{"formula": "BaCaGe", "sg": "Pnma", "xc": "DFT (r2SCAN)", "volume [Å³ per atom]": 33.3}
{"formula": "DyMg4CuAg4", "sg": "#99", "xc": "DFT-PBEsol", "mean linear thermal expansion at 300 K in the full quasi-harmonic approximation by PBEsol [10⁻⁶/K]": 23.3, "share of the other modes' expansion at 300 K that stiffening modes cancel, by PBEsol [%]": 0.0, "mismatch with 21 × 10⁻⁶/K of the mean linear thermal expansion at 300 K by PBEsol [10⁻⁶/K]": 0.5}
{"formula": "RbAlSiTe4", "sg": "#125", "xc": "evGW0", "calculated band gap [eV]": 2.62}
{"formula": "ordered Sn0.5Si0.5O2", "sg": "#65", "xc": "DFT (r2SCAN)", "density-of-states mass of the electrons [mₑ]": 0.30, "electron mass in the lightest direction [mₑ]": 0.28, "electron mass in the heaviest direction [mₑ]": 0.33, "electrons' distance to the next band at their edge [eV]": 3.78, "density-of-states mass of the holes [mₑ]": 1.43, "hole mass in the lightest direction [mₑ]": 1.36}